Simulation summary

KCuH$_{3}$ [Pm$\bar{3}$m], in the KCrH$_{3}$ lattice by PET-OMat-S (machine-learned potential) -> minimum optical phonon frequency ω$_{min}$ at the Γ point (imaginary modes negative) 116.8 cm^-1
ordered Mg$_{0.5}$Zn$_{0.5}$Sc$_{2}$O$_{4}$ [F$\bar{4}$3m] by DFT-PBEsol -> minimum optical phonon frequency ω$_{min}$ at the Γ point (imaginary modes negative) 117.9 cm^-1, mean high-frequency relative permittivity 4.281
ordered Ta$_{0.5}$Nb$_{0.5}$Sb [Imm2] by DFT-PBE -> minimum optical phonon frequency ω$_{min}$ at the Γ point (imaginary modes negative) 100.0 cm^-1
SiSn [Pmma], -2.4% biaxial strain in the (001) plane by DFT (LDA) (remark: doubtful) -> minimum optical phonon frequency ω$_{min}$ at the Γ point (imaginary modes negative) 43.11 cm^-1
Na3As-type Na$_{3}$Sb, under biaxial strain of -0.75% in the (0001) plane by PBE+D3(BJ) -> minimum optical phonon frequency ω$_{min}$ at the Γ point (imaginary modes negative) 45.70 cm^-1
BaAlSiH [P3m1] by PBEsol+D3(BJ) -> minimum optical phonon frequency ω$_{min}$ at the Γ point (imaginary modes negative) 158.1 cm^-1
ordered Ga$_{0.5}$Al$_{0.5}$As$_{0.5}$Sb$_{0.5}$ [P3m1] by PET-MAD-S 1.6 (machine-learned potential) -> minimum optical phonon frequency ω$_{min}$ at the Γ point (imaginary modes negative) 56.86 cm^-1
NaCa [P4/mmm] by DFT-PBEsol -> minimum optical phonon frequency ω$_{min}$ at the Γ point (imaginary modes negative) 123.8 cm^-1
PbO, 2D form, +2% uniaxial strain along the shortest lattice vector by rev-vdW-DF2 (remark: doubtful: the result may have an error that comes from the set-up or the analysis) -> minimum optical phonon frequency ω$_{min}$ at the Γ point (imaginary modes negative) -93.56 cm^-1
ordered Ca$_{0.5}$Sr$_{0.5}$ZrO$_{3}$ [P4/mmm] by rigid-ion Morse (force field) -> minimum optical phonon frequency ω$_{min}$ at the Γ point (imaginary modes negative) -176.2 cm^-1
PbZrO$_{2}$Se [P4/mmm] by DFT-PBEsol -> minimum optical phonon frequency ω$_{min}$ at the Γ point (imaginary modes negative) -191.4 cm^-1
Al$_{3}$PAs$_{2}$ [Imm2], P = 1.5 GPa by GFN1-xTB (tight binding) -> minimum optical phonon frequency ω$_{min}$ at the Γ point (imaginary modes negative) 63.95 cm^-1
Mg$_{3}$SbBi [P3m1], under biaxial strain of -1.6% in the (0001) plane by DFT-PBEsol -> minimum optical phonon frequency ω$_{min}$ at the Γ point (imaginary modes negative) 67.58 cm^-1
Ba3ZrNb2O9 [P4/mmm] by SevenNet-l3i5 (machine-learned potential) -> minimum optical phonon frequency ω$_{min}$ at the Γ point (imaginary modes negative) 64.63 cm^-1
hexagonal WC [P$\bar{6}$m2] by DFT-PBEsol -> minimum optical phonon frequency ω$_{min}$ at the Γ point (imaginary modes negative) 590.0 cm^-1
EuGeP$_{2}$ [P3m1] by PET-OMat-S (machine-learned potential) -> minimum optical phonon frequency ω$_{min}$ at the Γ point (imaginary modes negative) 28.07 cm^-1
Ge$_{5}$C$_{3}$ [P$\bar{4}$3m] by DFT-PBE -> minimum optical phonon frequency ω$_{min}$ at the Γ point (imaginary modes negative) 138.6 cm^-1
wurtzite AlN [P63mc], +2% biaxial strain in the (0001) plane by DFT-PBEsol -> minimum optical phonon frequency ω$_{min}$ at the Γ point (imaginary modes negative) 243.3 cm^-1, mean high-frequency relative permittivity 4.620; vs observed: unstrained AlN (P63mc): electronic permittivity = 4.6
ordered Na$_{0.5}$Li$_{0.5}$TaO$_{3}$ [R3] by SevenNet-l3i5 (machine-learned potential) -> minimum optical phonon frequency ω$_{min}$ at the Γ point (imaginary modes negative) 101.5 cm^-1
Y2PF3 [Cmmm], at 6 GPa by DFT (r2SCAN) (remark: doubtful: two programs disagree under PBEsol) -> minimum optical phonon frequency ω$_{min}$ at the Γ point (imaginary modes negative) -90.25 cm^-1
Ca$_{2}$SnO$_{4}$ [Pbam], -1.5% uniaxial deformation along [001] by rigid-ion Morse (force field) -> minimum optical phonon frequency ω$_{min}$ at the Γ point (imaginary modes negative) 94.37 cm^-1
GaNbC2 [P63mc] by SevenNet-l3i5 (machine-learned potential) -> minimum optical phonon frequency ω$_{min}$ at the Γ point (imaginary modes negative) 95.65 cm^-1
Ga$_{2}$InAsSb$_{2}$ [Imm2] by PET-OMat-S (machine-learned potential) -> minimum optical phonon frequency ω$_{min}$ at the Γ point (imaginary modes negative) 52.70 cm^-1
ZrO$_{2}$ [Fm$\bar{3}$m], in the CeO$_{2}$ lattice by DFT-PBEsol -> minimum optical phonon frequency ω$_{min}$ at the Γ point (imaginary modes negative) -145.6 cm^-1
ordered Nb$_{0.5}$Ta$_{0.5}$ [Cmmm] by MACE-MPA-0 (machine-learned potential) -> minimum optical phonon frequency ω$_{min}$ at the Γ point (imaginary modes negative) 103.2 cm^-1
InP, +1.6% uniaxial deformation along [001] by GFN1-xTB (tight binding) -> minimum optical phonon frequency ω$_{min}$ at the Γ point (imaginary modes negative) 330.1 cm^-1
Mg5SnO6 [Cm] by SevenNet-0 (machine-learned potential) -> minimum optical phonon frequency ω$_{min}$ at the Γ point (imaginary modes negative) 79.03 cm^-1
ordered Mg$_{0.5}$Zn$_{0.5}$Se [P6$_{3}$mc] by MACE-MPA-0+D3(BJ) (machine-learned potential) -> minimum optical phonon frequency ω$_{min}$ at the Γ point (imaginary modes negative) 33.26 cm^-1
NiSi2 [Fm-3m], -2% biaxial strain in the (111) plane by DFT-PBE -> minimum optical phonon frequency ω$_{min}$ at the Γ point (imaginary modes negative) 291.8 cm^-1
In$_{4}$AlN$_{4}$As [Imm2] by PET-OMat-S (machine-learned potential) -> minimum optical phonon frequency ω$_{min}$ at the Γ point (imaginary modes negative) 43.61 cm^-1
NbMo3N4 [P-6m2] by DFT-PBEsol -> minimum optical phonon frequency ω$_{min}$ at the Γ point (imaginary modes negative) 132.4 cm^-1
SnSiO4 [P-421m] by DFT-PBE -> minimum optical phonon frequency ω$_{min}$ at the Γ point (imaginary modes negative) 152.5 cm^-1, mean high-frequency relative permittivity 4.134, static refractive index n(0) averaged over directions 2.033